Computed values

| Formula | System | Functional | Remark | Transition level above valence band of 4H-SiC (+1/0) [eV] |
|---|---|---|---|---|
| near-interface hydrogen interstitial in SiO2/4H-SiC(11-20) | site in a-SiO2 at 1.8 Å from interface no. 1, coordinated by 1 O in the +1 state and by 1 O in the -1 state | TASK | one site in one model; a metastable level in HSE06; its rebonding leaves an atom further out short of a bond; the defect moves or rebonds away from this site; the H stays a proton, with its electrons on the stack's own atoms; its depth differs with its charge; the same calculation in HSE06 missed its lab check | 1.59 |